Calculated properties

1. C7H5N3S6 (P-1): rVV10 lowest zone-center optical phonon frequency (negative if imaginary) 45.29 1/cm
2. Ni4PtPd2Mn (P4/mmm): MACE-MPA-0 (machine-learned potential) lowest zone-center optical phonon frequency (negative if imaginary) 105.0 1/cm
3. TiKRbCl6 (I-4): PBEsol lowest zone-center optical phonon frequency (negative if imaginary) 13.29 1/cm, relative permittivity εr (electronic contribution, averaged over directions) 3.470, directionally averaged long-wavelength refractive index 1.863, signed birefringence (nε − nω) 0.000
4. Pd4Co3Fe2 (C2/m): EAM (force field) lowest zone-center optical phonon frequency (negative if imaginary) 83.68 1/cm